Formula, Space group, Functional, Result
Mg2FePt5 intermetallic, "Pbam, no. 55", DFT-r2SCAN, volume 15 Å³ per atom
CaLa2Cu2O7, I4/mmm, DFT-r2SCAN, electron mass (in the ab plane) 0.96 m_e; electron mass (along c) 18 m_e
calcium actinium neptunium oxide CaAc2NpO6, "P2_1/c, no. 14", r2SCAN+U, mean Bader charge (Ca) 1.57 e; mean Bader charge (Ac) 2.24 e; mean Bader charge (Np) 2.42 e; mean Bader charge (O) -1.41 e
barium bismuth iron oxide Ba3Bi2FeO9, "P-3m1, no. 164", r2SCAN+U, states at the Fermi level 0.077 per eV per atom
Sc3RuRh2Ge3, Amm2, DFT-r2SCAN, "electrons per atom (filled shells, Ge 4s) 1.4; band centre from the Fermi level (filled shells, Ge 4s) -9.29 eV; electrons per atom (filled shells, Ge 4p) 3.1; band centre from the Fermi level (filled shells, Ge 4p) -3.19 eV"
TiCo2Rh, P4/mmm, DFT-r2SCAN, elastic constant (C11) 272 GPa; elastic constant (C12) 229 GPa; elastic constant (C13) 140 GPa; elastic constant (C33) 239 GPa; elastic constant (C44) 126 GPa; elastic constant (C66) 128 GPa
BaPtZn, Pnma, DFT-r2SCAN, volume 26 Å³ per atom
TiFeNi14, P4/mmm, DFT-r2SCAN, "electrons per atom (filled shells, Ti 3d) 3.0; band centre from the Fermi level (filled shells, Ti 3d) -2.91 eV; electrons per atom (filled shells, Fe 3d) 6.5; band centre from the Fermi level (filled shells, Fe 3d) -3.69 eV; electrons per atom (filled shells, Ni 3d) 8.8; band centre from the Fermi level (filled shells, Ni 3d) -2.31 eV"
L21 Cu2ZrIn, -, DFT-r2SCAN, states at the Fermi level per eV per atom of its element (Cu 3d) 0.075; states at the Fermi level per eV per atom of its element (Zr 4d) 0.75; states at the Fermi level per eV per atom of its element (In 5s) 0.009; states at the Fermi level per eV per atom of its element (In 5p) 0.19
CdPdH2F8, "C2/m, no. 12", r2SCAN+rVV10, nearest neighbours (H–F) 0.99 Å; nearest neighbours (Pd–F) 1.91 Å; nearest neighbours (Cd–F) 2.23 Å
UPt3 intermetallic, "P6_3/mmc, no. 194", DFT-r2SCAN, states at Fermi level with spin-orbit coupling 0.88 per eV per atom
CaAu10Bi intermetallic, "Pmmm, no. 47", DFT-r2SCAN, states at the Fermi level 0.35 per eV per atom